Formula, Space group, System, Method, Remark, Result
orthorhombic perovskite potassium calcium fluoride, -, -, r2SCAN, -, NN Ca–F separation 2.24 angstrom; NN K–F separation 2.65 angstrom
WMnBiO₆, Cc, -, r2SCAN+U, -, average Bi vibrational frequency ω_av 90 cm^-1; average Mn vibrational frequency ω_av 274 cm^-1; average W vibrational frequency ω_av 178 cm^-1; average O vibrational frequency ω_av 425 cm^-1
nickel germanide, P6₃/mmc, -, r2SCAN, -, frequency of the strongest Raman-active phonon 175 cm^-1
Cd₃MgTe₄, Amm2, -, r2SCAN and r2SCAN+rVV10, -, static dielectric constant κ 9
VCu₂AgSe₄, P-42m, -, r2SCAN, signs depend on the cell's orientation, r63 (electronic contribution) 0.13 pm/V; r41 (electronic contribution) 0.14 pm/V
TaMnO₃F, P-1, -, r2SCAN+U and HSE06, -, band center of the strongest IR absorption 616 cm^-1; intensity of the strongest infrared line 1335 km/mol; total intensity of the IR-active modes 5004 km/mol; max. polar LO freq. 1009 cm^-1
Ni₂ScSi₃, I4/mmm, -, r2SCAN, -, "root mean square atomic displacement (Sc, ∥ c, 298 K) 0.079 angstrom; u_rms,⊥c(Sc, 298 K) 0.073 angstrom; root mean square atomic displacement (Ni, ∥ c, 298 K) 0.065 angstrom; u_rms,⊥c(Ni, 298 K) 0.067 angstrom; root mean square atomic displacement (Si, ∥ c, 298 K) 0.066 angstrom; u_rms,⊥c(Si, 298 K) 0.077 angstrom"
Y₄N₂S₃, C2/m, 600 K, r2SCAN, -, lattice thermal conductivity along the a axis 3.4 W/mK; lattice thermal conductivity along [010] 6.5 W/mK; κ_ph ∥ c 3.5 W/mK
monoclinic silicon arsenide, C2/m, mobile electrons, HSE06 + SOC, -, (PF/τ)_max (300 K) 25 ×10¹⁰ W/(m K² s); (PF/τ)_max (600 K) 70 ×10¹⁰ W/(m K² s); (PF/τ)_max (900 K) 110 ×10¹⁰ W/(m K² s)
ZnBa₂S₃, Pnma, -, r2SCAN+rVV10 and r2SCAN, -, band center of the strongest IR absorption 177 cm^-1; intensity of the strongest infrared line 723 km/mol; total intensity of the IR-active modes 2067 km/mol; max. polar LO freq. 320 cm^-1
HfAgF₅, Immm, mobile electrons, HSE06 + SOC, -, thermoelectric power (TEP) at 600 K with doping of 1e+18 per cubic centimetre -525 uV/K; thermoelectric power (TEP) at 600 K with doping of 1e+19 per cubic centimetre -329 uV/K; thermoelectric power (TEP) at 600 K with doping of 1e+20 per cubic centimetre -148 uV/K
Hg₂As₃Br, C2/c, 300 K, r2SCAN+rVV10, -, median MFP of heat-carrying phonons 13 nm; median speed of heat-carrying phonons 1.3 km/s; thermal-conductivity-weighted median phonon lifetime 9.4 ps